transition-state theory on rev-vdW-DF2//r2SCAN+rVV10 run on hydroxylated α-cristobalite SiO2(101) with 4.9 single silanols per nm², reaction O-SiMe2(NMe2)* + MeOH → O-SiMe2(OMe)* + HNMe2 (co-reactant's ligand exchange; following O-H* + SiMe2(NMe2)2 → O-SiMe2(NMe2)* + HNMe2; the grafted Si is bonded to one O of the surface), periodic surface cell, 1.63 nm² (remark: r2SCAN+rVV10 missed its lab check on barriers; a higher saddle may lie on the way) finished: log10[k(100 °C)/s⁻¹], starting from the adsorbed state = -2.8, log10[k(200 °C)/s⁻¹], starting from the adsorbed state = 0.5, log10[k(300 °C)/s⁻¹], starting from the adsorbed state = 2.6, log10[k(400 °C)/s⁻¹], starting from the adsorbed state = 4.1
transition-state theory on r2SCAN+rVV10 run on Si(110) with H termination away from the reaction site, reaction CH3* + H* → CH4(g) (recombinative desorption) at two bonded surface atoms (Ge-CH3 and Ge-H), periodic surface cell, 1.25 nm² (remark: this method missed its lab check on barriers) finished: log10 k (s⁻¹) for barrier crossing from the initial state of the path, 400 °C = -5.3, log10 k (s⁻¹) for barrier crossing from the initial state of the path, 600 °C = -0.9, log10 k (s⁻¹) for barrier crossing from the initial state of the path, 800 °C = 1.8, log10 k (s⁻¹) for barrier crossing from the initial state of the path, 1000 °C = 3.7
transition-state theory on HSE06-D3(BJ)//r2SCAN+rVV10 run on otherwise H-passivated Si(001)-(2 × 1) surface, reaction B(CH3)3(g) → B(CH3)2* + CH3* (dissociative adsorption) at the two atoms of one dimer (bare Si and bare Si), slab area 2.36 nm² per cell (remark: r2SCAN+rVV10 missed its lab check on barriers) finished: base-10 log of the elementary-step rate constant, in s⁻¹, from the adsorbed initial state at 800 °C = 11.6, base-10 log of the elementary-step rate constant, in s⁻¹, from the adsorbed initial state at 1000 °C = 11.7